Computed values

- NiCuSb2 [P-3m1], (10-10) surface: the study of adsorption in HSE06+D4 (starting from r²SCAN's structures) HSE06+D4 adsorption energy of nitrogen 2.17 eV
- C15 HfW2, (110)-oriented surface: the study of adsorption in HSE06+D4 (starting from r²SCAN's structures) HSE06+D4 adsorption energy of nitrogen -3.60 eV, HSE06+D4 adsorption energy of oxygen -3.18 eV, E_ads(N) − E_ads(O) (HSE06+D4) -0.423 eV
- HfTiCu [P4/nmm], (110) surface: the study of adsorption in HSE06+D4 (starting from r²SCAN's structures) HSE06+D4 adsorption energy of nitrogen -3.78 eV
- CeNiRh2B [P4mm, no. 99], (001)-oriented surface: the study of adsorption in HSE06+D4 (starting from r²SCAN's structures) HSE06+D4 adsorption energy of nitrogen -1.44 eV, HSE06+D4 adsorption energy of oxygen -1.86 eV, E_ads(N) − E_ads(O) (HSE06+D4) 0.413 eV